Computed values

With r2SCAN meta-GGA, we obtain for orthorhombic HgO an average effective mass of the heavier carrier of 1.37 m₀.
With r2SCAN meta-GGA, we obtain for hexagonal BaIr<sub>2</sub>In<sub>6</sub>Ga<sub>3</sub> intermetallic (P6/mmm) an E<sub>form</sub> of -0.5 eV atom⁻¹.
With HSE06 hybrid DFT, we obtain for hexagonal molybdenum iron phosphide (MoFeP<sub>2</sub>) (P6<sub>3</sub>/mmc) a calculated band gap of 0.0 eV.
With DD-r2SCANH with spin-orbit coupling, we obtain for LaF3 (Pmmn) an E<sub>g</sub>^dir − E<sub>g</sub> (DD-r2SCANH) of 0.33 eV.